Calculated properties

formula, method, remark, result
Cr3Pt on amorphous Al2O3, r2SCAN with HSE06 band edges, a learned potential made the glass; doubtful, EF − Ev at the interface 4.152 eV
Fm-3m Pb(110) on P-4m2 InGaAs2(100) [zincblende (110)], r2SCAN+rVV10 with HSE06 band edges, this method failed a lab check: a barrier's change between two metals on one substrate, Ec − EF at the interface 0.24 eV; EF − Ev at the interface 0.32 eV